First-principles data

## BiSc(BO3)2 (R-3)
r²SCAN results
11 component of the elastic stiffness tensor in Voigt notation: 293 GPa
12 component of the elastic stiffness tensor in Voigt notation: 120 GPa
13 component of the elastic stiffness tensor in Voigt notation: 109 GPa
33 component of the elastic stiffness tensor in Voigt notation: 163 GPa
44 component of the elastic stiffness tensor in Voigt notation: 63.7 GPa
14 component of the elastic stiffness tensor in Voigt notation: 26.9 GPa

## YPd2GaSi (P4/nmm)
r²SCAN results
intensity reflection coefficient at 450 nm: 41 %
intensity reflection coefficient at 550 nm: 55 %
intensity reflection coefficient at 633 nm: 61 %
intensity reflection coefficient at 650 nm: 62 %